First-principles data

[PBEsol on HSE06 geometries] diamond cubic Si (Fd-3m), Au on Si's site next to N on Si's site, charge -1, spin 1/2, about Cs symmetry, nucleus: Si with 4 Si at 2.36 to 2.37 Å, 5.9 Å from the atom with the most spin, mean of 2 alike: spin density integrated over the atom's Voronoi cell = 0.032 electrons
[LC-ωPBE-D3(BJ)/SMD//B3LYP-D4] In–O scission in In2O3 by NH2OH(aq) (attacking atom: O, cluster model: In(OH)2(H2O)-OIn(OH)2(H2O)), 3 added explicit waters, c(etchant) = 1 mol/L, via initial addition of the new group to the metal (remark: this method missed its lab check; the change with temperature is unreliable; the metal has fewer neighbors than in many solids, so may react far more easily than its film; the metal may hold too few waters; ωB97M-V's barriers on metals are below measured ones; forms with a further bridge, which can be much lower, were left out): log10 of the per-bond transition state theory rate in s⁻¹ at 80 °C in 1 M etchant = 5.4
[rev-vdW-DF2] SiF3CH3 on Si-terminated tetragonal MoSi2(112): adsorption-induced change in zero-point energy = 0.01 eV, net adsorbate charge (Bader partitioning of the electron density) = -0.06 e, adsorption-induced work function change at a coverage of one adsorbate per 1.24 nm² = 0.13 eV, highest unscaled harmonic adsorbate frequency ω_max = 3032 1/cm
[LAK + Landauer transport] junction of two fcc Ir(001) electrodes with 6.8 C atoms per nm² between them, stack given from the bottom upwards, close-packed rows aligned (remark: the same calculation in r2SCAN missed its lab check on sharp joins of pure metals; an idealized interface): resistance-area product = 0.271 fΩ m², average probability of electron reflection = 35.0 %, area-normalized Landauer conductance = 1.289 ×10¹⁵ S/m²
[HSE06 (partly with r2SCAN force constants) + T-matrix and Boltzmann transport] cubic AlP, In-on-Al substitution, neutral defects at 1e20 cm⁻³ (remark: the same calculation in r2SCAN missed its lab check): lattice thermal conductivity κL at room temperature in the mass-only approximation for defect scattering = 47.4 W/(m K), lattice thermal conductivity κL at room temperature including only the force-constant perturbation of the defect = 92.0 W/(m K)
[HSE06 on r2SCAN geometries] Si3Ge (P-4m2) with Sb on 3.12% of the Ge sites (3.8×10²⁰ cm⁻³), ordered alloy, periodic array of neutral dopants, at the undoped r2SCAN lattice, no spin-orbit coupling (remark: not checked against measurements): EF − EC (rigid-band approximation, undoped host at the same electron concentration) = 0.297 eV, rigid-band density of states at the Fermi level of the undoped host at the same electron concentration = 3e+21 per eV per cm³
[r2SCAN on r2SCAN+rVV10 geometries] gaseous bis(1-dimethylamino-2-propoxo)nickel (Ni(dmap)2), Ni atom (bonded to 2 O and 2 N), isolated molecule: Ni Bader charge (ground state) = 0.88 e, Bader charge on Ni in the core-hole state, including the charge of the hole = 1.00 e
[PBE0-D3(BJ)] gaseous ScCp3: minimum Sc–C distance between the central atom and the ligands = 2.518 angstrom, maximum Sc-C bond length (center to ligand) = 2.637 angstrom, IAO atomic charge at the Sc centre = 1.33 e, Bader charge of the central Sc atom = 1.83 e
[transition-state theory on r2SCAN+rVV10] methylated amorphous SiO2 with 2.8 Si-CH3/nm² and 1.4 OH/nm² (model of SiOCH), reaction OH* + Si(nBu)(OH)3 → C4H11O3Si* + H2O (Si(nBu)(OH)3 = butyltrihydroxysilane), A = 1.45 nm², P = 10 Pa (remark: this method missed its lab check on sticking probabilities; one patch of a glass that a learned potential made; the slab may have a lower form; with estimated vibrations): log10 of the net rate per site in s⁻¹ at 150 °C, ignoring competing reactions = -7.0, log10 of the net rate per site in s⁻¹ at 250 °C, ignoring competing reactions = -6.3, log10 of the net rate per site in s⁻¹ at 350 °C, ignoring competing reactions = -5.8, log10 of the net rate per site in s⁻¹ at 450 °C, ignoring competing reactions = -5.4
[transition-state theory on HSE06-D3(BJ)//r2SCAN+rVV10] model native oxide of Cu: Cu2O(100), bridging OH coverage 5.6 per nm², reaction Ru(tmm)(CO)3 → Ru(tmm)(CO)2* + CO (Ru(tmm)(CO)3 = tricarbonyl(trimethylenemethane)ruthenium) at a full inhibitor layer of acetylacetone (enol) (bound by Hacac + OH* → C5H7O2* + H2O; 2.8 per nm²), less one molecule per cell,, A = 1.43 nm², P = 10 Pa (remark: not checked against measurements; from a constrained structure, not a true saddle; with estimated vibrations): log10 of the net rate per site in s⁻¹ at 150 °C, ignoring competing reactions = -19.5, log10 of the net rate per site in s⁻¹ at 250 °C, ignoring competing reactions = -16.0, log10 of the net rate per site in s⁻¹ at 350 °C, ignoring competing reactions = -13.6
[r2SCAN+rVV10 on rescaled rev-vdW-DF2 geometries] one Sn atom filling a single Ni vacancy 0.5 Å beneath the Ni/Si-terminated (111) facet of NiSi, indexed with b < a < c (remark: the same calculation in rev-vdW-DF2 missed its lab check on pure metals; a host atom moved far off its site): substitution energy (Sn taken from solid α-Sn, Ni returned to ferromagnetic solid Ni) = 0.70 eV
[LAK on r2SCAN geometries] amorphous mixed oxide of indium, gallium and zinc in the atomic proportions 1:3:2, O atom (bonded to 1 In and 3 Zn; 2.99 Å from the defect) at an O vacancy holding one H (charge -1; as H on metal; the missing O was bonded to 2 In and 1 Ga; nearest metals Ga at 1.8 Å, In at 1.8 Å, In at 2.0 Å, Ga at 3.2 Å and Ga at 3.2 Å) (remark: such values missed their lab check; a learned potential made the glass; it may ionize in a larger cell; metals trap two of the electrons, and in HSE06 such forms are almost never as stable as charge +1): ¹⁷O quadrupolar coupling constant C_Q = -2.34 MHz
[TASK on r2SCAN geometries] β-Ga2O3:Ti (C2/m) with [Ti] = 3.2×10²¹ cm⁻³ (8.33% of the Ga sites), neutral impurity under periodic boundary conditions, site surrounded by 6 O, cell held at the undoped r2SCAN lattice, without spin-orbit coupling (remark: not checked against measurements): mean energy of the lowest minority-spin Ti d level in the conduction band (above the valence band edge) = 6.03 eV, bottom of the lowest minority-spin Ti d level in the conduction band (above the valence band edge) = 5.69 eV, top of the lowest minority-spin Ti d level in the conduction band (above the valence band edge) = 6.33 eV, filling of the lowest minority-spin Ti d level in the conduction band = 0.0 %, share on Ti of the lowest minority-spin Ti d level in the conduction band = 83 %
[CCSD(T)//ωB97X-D3(BJ)] electron ionization of gaseous Ge(SH)4 with neutral loss of Ge(SH)3 to leave SH⁺ and 2 free electrons (remark: not checked against measurements): Eth (thermochemical, 0 K) = 13.46 eV
[HSE06 (relaxed in HSE06)] nitrogen incorporated in place of oxygen in an amorphous oxide of In, Ga and Zn in the atomic ratio 2:3:1, O site, d(O–Ga) = 1.86, 2.06 Å and d(O–In) = 2.20, 2.23 Å in the defect-free cell, EF = E_CBM, chemical potentials from ½N2 and ½O2 (remark: a learned potential made the glass; not checked against measurements, and a related check on crystals missed; one site in one model): ΔEf (charge +1) = 5.77 eV, ΔEf (charge 0) = 4.82 eV
[rev-vdW-DF2 on r2SCAN+rVV10 geometries] porous organosilicate glass (SiCOH) with two methyl groups to three Si (modelled as Si27C18O45H54), reaction Si-CH3 + NH3 → Si-NH2 + CH4 of one molecule with one Si-CH3 bond, lowest found in a search over such bonds (remark: the same calculation in r2SCAN+rVV10 missed its lab check on reaction energies; the glass is a bond-switching model): ΔEr (free gas + empty glass → reacted glass + free gaseous byproduct, < 0 if favorable) = -0.72 eV